DFT results

compound, symmetry, system, theory, result
nickel oxide (Ni₅O₆), C2/m, -, r2SCAN+U, density 6.12 g cm⁻³; DOS(E_F) 0.289 per eV per atom
niobium telluride (Nb₅Te₄), I4/m, -, r2SCAN, imaginary part of the interband dielectric function averaged over 800–2500 nm 35.7; average 700–1350 nm optical absorption per particle volume for a small spherical nanoparticle in water 6.5 μm² per μm³; average 400–700 nm optical absorption per particle volume for a small spherical nanoparticle in water 15.2 μm² per μm³
molybdenum sulfide (Mo₁₆S₃₁), R3m, "gap: HSE06, wavelength: 589, thickness: 500", "an independent-particle absorption spectrum (r2SCAN+rVV10, shifted to HSE06's gap)", computed offset of the absorption edge above E_g 0.10 eV; optical constant n at 589 nm 4.04; birefringence Δn at 589 nm 1.294
TaOBr3, C2/m, -, r2SCAN+rVV10, density 5.62 g cm⁻³; signed distance to the hull of all other phases (positive above) -8 meV per atom; cohesive energy 4.78 eV/atom